First-principles data

| Compound | Symmetry | System | Theory | Remark | N(E) within ~0.2 eV of EF [states/eV per atom] |
|---|---|---|---|---|---|
| intermetallic HgSnBi2 (110) surface | Fm-3m | 8.1 Å thick layer | r2SCAN+SOC | doubtful | 0.593 |